Simulation summary

When LaIrPtSi₂ (space group P4/nmm) is calculated with SevenNet-l3i5 (machine-learned potential), the volume is 18.1 Å³/atom.
We ran GGA-PBEsol on body-centered cubic Ta (+3.38% shear strain between [001] and [110]) and found that its density of states within about 0.2 eV of the Fermi level is 1.350 states/eV per atom, its mean Fermi velocity is 5.968 10⁵ m/s, its energy relative to the unstrained cell is 5.222 meV/atom and its shear stress is 2.586 GPa.
When Hf₃Co₂Ni₂Si₅ (space group Pmm2) is calculated with vdW-DF3-opt1, the density of states within about 0.4 eV of the Fermi level is 0.585 states/eV per atom.
When Cu₃Ni₃Sn₂ (space group Pm) (-2.4% biaxial strain in the (010) plane) is calculated with r²SCAN, the longest distance from Cu to its first shell of neighbours is 2.723 Å and the strain normal to the (010) plane is 2.200 %.
When BaAg₂IrF₈ (space group P2/m) (+1.5% biaxial strain in the (100) plane) is calculated with r²SCAN, the volume is 15.6 Å³/atom.
When SnZnSe₂ (space group P4/mmm) is calculated with PET-OMAD-S (machine-learned potential), the volume is 22.4 Å³/atom.
When Ga₇AlN₈ (space group Cm) is calculated with LDA, the calculated smallest direct gap is 2.278 eV.
We ran HSE06 on InAlPAs (space group P3m1) (+3% uniaxial strain along [1-100]) and found that its calculated smallest direct gap is 1.440 eV, its hole mass (harmonic mean over directions) is 0.235 m_e, its energy relative to the unstrained cell is 6.761 meV/atom and its uniaxial stress, positive in tension is 3.032 GPa.
When Mg₅Zn (space group Amm2) (+1% biaxial strain in the (100) plane) is calculated with GGA-PBEsol, the volume is 21.0 Å³/atom.
We ran MACE-MPA-0 (machine-learned potential) on Mn₅Ir₄ (space group I4/mmm) (at 12 GPa) (remark: not the ground state) and found that its volume is 12.1 Å³/atom.
We ran GGA-PBEsol on CdHgS₂ (space group Pna2₁) (-0.75% biaxial strain in the (001) plane) (remark: doubtful: the gap is so narrow that the bands may be inverted) and found that its mean electron effective mass is 0.04 m_e.
We ran GGA-PBEsol on Cu₂TiSe₂Te (space group Imm2) (+1.5% biaxial strain in the (001) plane) and found that its energy relative to the unstrained cell is 1.557 meV/atom and its mean in-plane stress, positive in tension is 0.815 GPa.
When Sr₄In₂Zn₆Sn₃Ge₅ (space group Fmm2) (-0.75% biaxial strain in the (001) plane) is calculated with HISS (remark: doubtful), the density of states within about 0.4 eV of the Fermi level is 0.130 states/eV per atom.
We ran GGA-PBEsol on InCuFe2S4 (space group I-42m) (-0.75% biaxial strain in the (001) plane) and found that its volume is 18.7 Å³/atom.
When AgTiSnS₄ (space group Imma) is calculated with LDA, the density of states within about 0.4 eV of the Fermi level is 0.337 states/eV per atom.
When ScPtSi (space group I4₁md) (on the lattice of GdPtSi) is calculated with GGA-PBEsol, the mean distance to the nearest neighbour is 2.614 Å and the mean distance from the Sc site to its 12 nearest neighbours is 3.133 Å.